With MACE-MPA-0 (machine-learned potential), we obtain for Cr5Al6 (Immm, #71) (remark: not the ground state) a maximum phonon frequency at Γ (simulation cell) of 329.0 cm⁻¹.
With PET-OMat-S (machine-learned potential), we obtain for Rb2CuAuBr6 (I4/mmm, #139) a maximum phonon frequency at Γ (simulation cell) of 291.8 cm⁻¹.
With PET-MAD-S 1.6 (machine-learned potential), we obtain for Ba3Rh3Cu2IrSn6 (F222, #22) a maximum phonon frequency at Γ (simulation cell) of 203.0 cm⁻¹.
Calculations on Mg3Zn3Se5O (R32) with MACE-MPA-0+D3(BJ) (machine-learned potential) yield a maximum phonon frequency at Γ (simulation cell) of 524.6 cm⁻¹.
With CHGNet 0.3.0 (machine-learned potential), we obtain for TiW3O8 (P2) (remark: doubtful: it relaxed to a cell whose proportions differ from the given one's by over 8%) a maximum phonon frequency at Γ (simulation cell) of 595.7 cm⁻¹.
Calculations on Sr4O2TeSe (Amm2, #38) with SevenNet-l3i5 (machine-learned potential) yield a maximum phonon frequency at Γ (simulation cell) of 386.9 cm⁻¹.
With SevenNet-0 (machine-learned potential), we obtain for Rb2ZrBr3Cl3 (Fmm2) a maximum phonon frequency at Γ (simulation cell) of 287.3 cm⁻¹.
Calculations on BaSr3Pt8Ge2Sb6 (Fmm2) with SevenNet-l3i5 (machine-learned potential) yield a maximum phonon frequency at Γ (simulation cell) of 181.4 cm⁻¹.
With rev-vdW-DF2, we obtain for ordered Sn0.5Ge1.5O3 (R3, #146) a maximum phonon frequency at Γ (simulation cell) of 623.6 cm⁻¹, a median of the optical transition energies of 6.778 eV, an excess enthalpy over a mechanical mixture of R-3 Sn2O3 and R-3 Ge2O3 of 58.17 meV atom⁻¹ and a hole conductivity effective mass (directional harmonic mean) of 1.197 m0.
Calculations on MoPO4F (C2/c, #15) with PET-OMat-S (machine-learned potential) (remark: doubtful: it relaxed to a cell whose proportions differ from the given one's by over 8%) yield a maximum phonon frequency at Γ (simulation cell) of 1080 cm⁻¹.
Calculations on KNa3Nb4O12 (Im-3m, #229) with PBEsol yield a maximum phonon frequency at Γ (simulation cell) of 889.0 cm⁻¹.
With SevenNet-0 (machine-learned potential), we obtain for BaSrLa2Ti4O12 (I4/mmm, #139) a maximum phonon frequency at Γ (simulation cell) of 634.4 cm⁻¹ and an excess enthalpy over a mechanical mixture of P4/mmm BaLaTi2O6 and P4/mmm SrLaTi2O6 of 1.510 meV atom⁻¹.
Calculations on Nb3Se (Pm-3n) with PBEsol yield a maximum phonon frequency at Γ (simulation cell) of 296.9 cm⁻¹, a ν_VRH of 0.300, a longitudinal sound velocity vl (polycrystalline) of 5.694 km/s, an isotropic aggregate VS of 3.043 km/s and an elastic-constant Debye temperature TD of 397.6 K.
With PET-MAD-S 1.6 (machine-learned potential), we obtain for TaNb2Ru3GeSi2 (Amm2) a maximum phonon frequency at Γ (simulation cell) of 400.0 cm⁻¹.
Calculations on PbGeN6Br2 (Pm) with PBEsol yield a maximum phonon frequency at Γ (simulation cell) of 2180 cm⁻¹.
With MACE-MPA-0 (machine-learned potential), we obtain for Ba4HfSn3O12 (R-3m, #166) a maximum phonon frequency at Γ (simulation cell) of 762.2 cm⁻¹.
With PET-OMat-S (machine-learned potential), we obtain for Mg4CuAu2Ge (C2/m, #12) a maximum phonon frequency at Γ (simulation cell) of 261.1 cm⁻¹ and an excess enthalpy over a mechanical mixture of R-3m Mg4Au3Ge and R-3m Mg4Cu3Ge of -2.357 meV atom⁻¹.
With MACE-MPA-0 (machine-learned potential), we obtain for TiMnCrO6 (P312, #149) (remark: not the ground state) a maximum phonon frequency at Γ (simulation cell) of 626.8 cm⁻¹ and an excess enthalpy over a mechanical mixture of P-31m TiMn2O6 and P-31m TiCr2O6 of -1.709 meV atom⁻¹.
With PET-OMAD-S (machine-learned potential), we obtain for Sr4Ag4TeS3Br4 (I4mm) a maximum phonon frequency at Γ (simulation cell) of 215.9 cm⁻¹.
Calculations on Hf3Cr2FeAu3Si6 (F222, #22) with PET-OMat-S (machine-learned potential) yield a maximum phonon frequency at Γ (simulation cell) of 514.4 cm⁻¹ and an excess enthalpy over a mechanical mixture of I-4m2 HfFeAuSi2 and I-4m2 HfCrAuSi2 of -0.289 meV atom⁻¹.
With PET-OMat-S (machine-learned potential), we obtain for Cr2Sn3Si (C2) (remark: not the ground state; doubtful: it relaxed to a cell whose proportions differ from the given one's by over 8%) a maximum phonon frequency at Γ (simulation cell) of 291.7 cm⁻¹ and an excess enthalpy over a mechanical mixture of Fddd CrSi2 and Fddd CrSn2 of 200.8 meV atom⁻¹.
Calculations on Sc4CoRu3C8 (I-42m, #121) with SevenNet-0 (machine-learned potential) yield a maximum phonon frequency at Γ (simulation cell) of 1418 cm⁻¹ and an excess enthalpy over a mechanical mixture of P4/nmm ScRuC2 and P4/nmm ScCoC2 of 1.644 meV atom⁻¹.
Calculations on Ti2SnS6 (P-31m, #162) with r2SCAN+D3(BJ) yield a maximum phonon frequency at Γ (simulation cell) of 371.7 cm⁻¹ and an excess enthalpy over a mechanical mixture of P-3m1 SnS2 and P-3m1 TiS2 of 70.52 meV atom⁻¹.
With PBEsol, we obtain for ThPbI2Br4 (Cc, #9) a maximum phonon frequency at Γ (simulation cell) of 196.7 cm⁻¹, an excess enthalpy over a mechanical mixture of P-31c ThPbI6 and P-31c ThPbBr6 of 2.343 meV atom⁻¹ and a hole conductivity effective mass (directional harmonic mean) of 0.643 m0.